DFT results

Formula  Symmetry  Case  Functional  Remark  Result
rhombohedral BiOsCa2O6  R-3  -2% biaxial strain in the (0001) plane  HSE12  doubtful: the result may have an error that comes from the set-up or the analysis  strong-absorption edge at α = 10 × 10⁴ cm⁻¹ 3.205 eV; reflectivity at 589 nm 17.33 %; real refractive index (589 nm) 2.426; imaginary part of the refractive index at 589 nm 0.000; real refractive index (193 nm) 1.996; imaginary part of the refractive index at 193 nm 0.945
tetragonal InNiLa2Mg  P4/mmm  +1.5% shear strain between [110] and [001]  PET-OMat-S (machine-learned potential)  -  strain energy per atom 0.356 meV/atom; tangential stress 0.258 GPa
tetragonal Ti2ZnSrN4  P4mm  -  HSE12s  -  theoretical minimum direct energy gap 1.478 eV
cubic FeMn2As  F-43m  -  PBEsol  -  volume 11.2 Å^3/atom
cubic W2Ta  Fd-3m  -  PBEsol  -  volume 17.1 Å^3/atom
W3MoCu2Ga10  P4/mmm  -  PET-OMat-S (machine-learned potential)  -  C44 70.80 GPa; polycrystalline Poisson's ratio ν (Hill average) 0.261; longitudinal wave velocity of the polycrystalline aggregate 4.944 km/s; shear sound speed (polycrystalline) 2.811 km/s; θ_D from elastic constants 377.1 K
trigonal Ni2Rh7  P-31m  -  r²SCAN  -  magnetic moment per atom 0.48 Bohr magnetons per atom
cubic perovskite NbBaO3  Pm-3m  +1% biaxial strain in the (111) plane, other dimensions held  HSE06  -  density of states within about 0.2 eV of the Fermi energy 0.180 states/eV per atom
tetragonal AuRuTi4  P4/mmm  -  SCAN  -  theoretical band-gap energy 0.00 eV
monoclinic Co2CrTe4  C2/m  on the lattice of CrRh2Te4  v2-sregTM  -  density of states within about 0.2 eV of the Fermi energy 0.410 states/eV per atom; spin polarisation near the Fermi level 71.78 %; maximum local spin moment 3.125 Bohr magnetons
orthorhombic NbSTe  Imma  -  PBEsol  -  formation energy per atom -0.47 eV per atom
tetragonal MgNb2  I4/mmm  -  PBEsol  -  volume 18.6 Å^3/atom